Calculated properties

A N_B center in zinc-blende boron nitride (charge +1, spin 1/2, about C3v symmetry, nucleus: B with 4 N at 1.51 to 1.57 Å, 1.51 Å from the atom with the most spin, mean of 3 alike) was studied in DFT-HSE06 (remark: in a test radical the isotropic part was over 25% off the all-electron value), where its principal ¹¹B hyperfine value (smallest in size) equals -11.7 MHz, its principal ¹¹B hyperfine value (middle in size) equals -18.6 MHz, its principal ¹¹B hyperfine value (largest in size) equals -20.1 MHz and its core-polarization part of the isotropic ¹¹B hyperfine coupling equals 1.64 MHz.